DFT results

K₃TmY₂S₆ (No. 12) by r2SCAN+rVV10 -> formation energy -2.21 eV atom⁻¹
Y₂Au₄Zn₃ (No. 64) by r²SCAN -> formation energy -0.63 eV atom⁻¹
CaSn(PO₄)₂ (No. 147) by r²SCAN -> formation energy -2.49 eV atom⁻¹
Rb₄KZn₃F₁₂ (No. 229) by r²SCAN -> formation energy -2.72 eV atom⁻¹
Y₃IrAu₂Zn₃ (No. 189) by r²SCAN -> formation energy -0.73 eV atom⁻¹
K₂NpTaO₆ (No. 225) by r²SCAN -> formation energy -2.94 eV atom⁻¹
SrCoN3 (Cmcm) by r²SCAN -> formation energy -0.37 eV atom⁻¹
Hf₂Ru₅InB₂ (No. 127) by r²SCAN -> formation energy -0.60 eV atom⁻¹
Ba₃Cr₂TaO₉ (No. 40) by r2SCAN+U -> formation energy -2.99 eV atom⁻¹
Ti3Ta4Nb4 (C2/m) by r²SCAN -> formation energy 0.03 eV atom⁻¹
C5H9ErN2O8 (C2221) by r2SCAN+rVV10 -> formation energy -1.10 eV atom⁻¹
CuMo2O7 (P2/c) by r²SCAN -> formation energy -1.76 eV atom⁻¹
PdCl₃ (No. 15) by r²SCAN -> formation energy -0.60 eV atom⁻¹
MgInGa₁₄ (No. 38) by r²SCAN -> formation energy 0.10 eV atom⁻¹
TiPdAs (Pnma) by r²SCAN -> formation energy -0.79 eV atom⁻¹
La₂RuCu₃Ga₄ (No. 115) by r²SCAN -> formation energy -0.48 eV atom⁻¹
Sr2Pt4SnGe3 (P-4m2) by r²SCAN -> formation energy -0.83 eV atom⁻¹
La6NbO12 (R-3) by r²SCAN -> formation energy -3.48 eV atom⁻¹
RbFeTe₂ (No. 15) by r2SCAN+rVV10 -> formation energy -0.63 eV atom⁻¹
K3Mo2Cl9 (P63/m) by r2SCAN+U+rVV10 -> formation energy -1.73 eV atom⁻¹
Ag₂InSn (No. 38) by r²SCAN -> formation energy 0.05 eV atom⁻¹
HfAgZn (P-6m2) by r²SCAN -> formation energy -0.09 eV atom⁻¹
NaMg₃AlMo₅O₂₀ (No. 2) by r²SCAN -> formation energy -2.46 eV atom⁻¹
C₆H₉Cl₃O₃ (No. 4) by r2SCAN+rVV10 -> formation energy -0.44 eV atom⁻¹
BaAg5Ga2 (Immm) by r²SCAN -> formation energy -0.15 eV atom⁻¹
C₅H₅CuN₃O₆ (No. 15) by r2SCAN+rVV10 -> formation energy -0.43 eV atom⁻¹
Sc₅Co₂PtIn₂ (No. 127) by r²SCAN -> formation energy -0.53 eV atom⁻¹
Pb₂PtNpO₆ (No. 12) by r²SCAN -> formation energy -1.83 eV atom⁻¹
CuMg₆ZnO₈ (No. 123) by r²SCAN -> formation energy -2.50 eV atom⁻¹
Ca₂Pd₃CuAs₄ (No. 115) by r²SCAN -> formation energy -0.72 eV atom⁻¹
Tl2PbNpCl8 (P2/m) by r2SCAN+U -> formation energy -1.59 eV atom⁻¹
Zr₂NiRh (No. 11) by r²SCAN -> formation energy -0.65 eV atom⁻¹